First-principles data

With r²SCAN+U, we obtain for SrMn3O4 in Pm-3n a largest site-resolved magnetic moment of 3.98 Bohr magnetons, a μ0M of 0.00 T and an energy advantage of parallel spin alignment over the best alternative arrangement of -106 meV per magnetic atom. Calculations on LiRu₂B₂ in I4/mmm, no. 139 with r2SCAN yield a V/N of 13.8 Å³/atom. With HSE06, we obtain for CaPdF₄ in I4/mcm, no. 140 a net spin moment of 0.00 μB per atom. Calculations on TiIF₃ in Cmcm, no. 63 with HSE06 yield a calculated electronic band gap of 0.90 eV. With PBEsol, we obtain for Li₁₃Sb₃Te₂ in C2/m, no. 12 a V/N of 18.9 Å³/atom. Calculations on beta-TiCl₃ in P6₃/mcm, no. 193 with a study of an altermagnet's splitting in HSE06 (with r²SCAN+U+rVV10's k-mesh correction) yield a HSE06 mean altermagnetic band splitting of 0.006 eV. Calculations on BaRu₂O₆ in Amm2, no. 38 with r2SCAN yield a net spin moment of 0.00 μB per atom. Calculations on La₅Sb₃ in P6₃/mcm, no. 193 with PBEsol, harmonic yield a minimum PBEsol ω_opt at Γ (< 0 if imaginary) of 53 cm^-1, a highest zone-centre vibrational frequency in PBEsol neglecting LO–TO splitting of 149 cm^-1, a lowest cell-doubling zone-boundary phonon frequency from PBEsol (imaginary frequencies given as negative) of 34 cm^-1, a most negative imaginary-mode wavenumber calculated with the PBEsol functional (0 if none) of 0 cm^-1, an ω_max (PBEsol phonons) of 150 cm^-1 and an average phonon frequency (PBEsol) of 97 cm^-1. Calculations on La₂MnAs₂Te in Pmmn, no. 59 with r2SCAN yield a volumetric mass density of 5.85 g/cm³, a cohesion energy of 4.58 eV atom⁻¹ and an electronic DOS g(EF) of 0.02 per eV per atom. With r²SCAN+rVV10, we obtain for Nd₃CNCl₂ in R3m, no. 160 (remark: 4f moments left out) a net spin moment of 0.00 μB per atom. Calculations on NaNb₃Se₆ in P6̄2m, no. 189 with r²SCAN+rVV10 (remark: the magnetic order is undecided) yield a largest site-resolved magnetic moment of 0.40 Bohr magnetons, a μ0M of 0.00 T, a modulus of the electron spin polarization P(EF) of 0.0 % and an energy advantage of parallel spin alignment over the best alternative arrangement of 0.0 meV per magnetic atom. With a constant relaxation time in r²SCAN with spin-orbit coupling, we obtain for LiCaBi in P6̄2m, no. 189 (temperature: 300, doping: 20) a Seebeck coefficient at 300 K and an electron concentration of 10²⁰ cm⁻³ in the constant relaxation time approximation of -67 μV K⁻¹ and a p-type Seebeck coefficient S (CRTA, p = 10²⁰ cm⁻³, T = 300 K) of 72 μV K⁻¹. Calculations on BaBeSiO₄ in F4̄3m, no. 216 with HSE06 yield a calculated minimum vertical gap between the valence and conduction bands of 5.64 eV, a volumetric mass density of 3.94 g/cm³ and a ΔE vs. competing phases of 35 meV per atom. With r2SCAN, we obtain for MgTi₂NbN₅ in Cm, no. 8 a volumetric mass density of 4.59 g/cm³, a ΔE vs. competing phases of 93 meV per atom and a cohesion energy of 5.99 eV atom⁻¹. With r²SCAN+rVV10, we obtain for CaPd5As3 in Cmcm (no spin) a V/N of 17.9 Å³/atom. Calculations on RbGd₂SbS₂ in P6₃/mmc, no. 194 with PBE yield a formation enthalpy of -1.61 eV atom⁻¹.